3R-NbS2 [R3m], sheet, 2 layers by rev-vdW-DF2 -> density of states within about 0.2 eV of the Fermi level 0.916 states/eV per atom
HfTi₂N₂O (110) [No. 107], 4.3 Å thick by DFT-LDA -> density of states within about 0.2 eV of the Fermi level 0.514 states/eV per atom
hexagonal molybdenum phosphide by GGA-PBEsol -> density of states within about 0.2 eV of the Fermi level 0.384 states/eV per atom, mean Fermi velocity 6.309 10⁵ m/s
CoNi2Si6 [I4/mmm], (100) surface, 3.8 Å film by r²SCAN -> density of states within about 0.2 eV of the Fermi level 0.453 states/eV per atom